crystal, space group, system, functional, result
Li, -, "(0001) thin film, around 15 angstroms thick, outermost lithium swapped out for manganese", r2SCAN+SOC, density of states within about 0.2 eV of the Fermi energy 0.547 states/eV per atom; max. atomic spin moment m_s 4.236 Bohr magnetons; max. abs. orbital moment on a single atom 0.005 Bohr magnetons
As4Ba2Cu3Mg, P-4m2, "neutral vacancy on the Cu sublattice (V_{Cu}) (4-fold site), relative to the pure elements, supercell of 30 atoms", SevenNet-l3i5 (machine-learned potential), formation enthalpy 0.32 eV
hexagonal perovskite BaNiO3, -, "Lu incorporated on the Ba sublattice (Lu_{Ba}), sublattice concentration 1/6", r2SCANh, theoretical largest energy gap near the Fermi level 2.239 eV; theoretical E_gap (HOMO-LUMO) 2.239 eV; total spin moment m_s of the cell 1 Bohr magnetons; max. atomic spin moment m_s 0.888 Bohr magnetons
PtY5Zn4(110) slab, P4/mmm, slab thickness = 5.0 Å, r2SCAN meta-GGA, average nearest-neighbor distance 2.913 Å; film thickness (nucleus to nucleus) 3.106 Å; shortest interatomic distance d_min 2.781 Å